crystal; case; method; remark; result
a-In₂O₃; "O atom (bonded to 3 In; 2.91 Å from the defect) at interstitial H (charge +1; as a hydroxyl; nearest metals In at 2.6 Å, In at 2.7 Å, In at 2.7 Å, In at 2.9 Å and In at 2.9 Å)"; LAK on r²SCAN geometries; "such values missed their lab check; a learned potential made the glass"; ¹⁷O quadrupolar coupling constant C_Q 2.34 MHz
gaseous Mn(iPr-amd)2; name: bis(N,N'-diisopropylacetamidinato)manganese; G0W0@ωB97X-D3(BJ)//ωB97X-D3(BJ); not checked against measurements; "binding energy of occupied level 37, counted from the highest, with levels of like energy grouped 26.3 eV; binding energy of occupied level 38, counted from the highest, with levels of like energy grouped 28.4 eV"